Calculated properties

an O vacancy near the interface of Al2O3 on Al0.25Ga0.75N(0001), 3.9 Å into the amorphous Al2O3 from interface 2, the N face, (000-1), of Al0.25Ga0.75N against Al2O3, at a site bonded to 4 Al, Fermi level at the VBM of Al0.25Ga0.75N, against O2 molecules
functional: HSE06
remark: one site in one model; a lower structure may be missing; not checked against measurements
formation energy (charge +2): -1.13 eV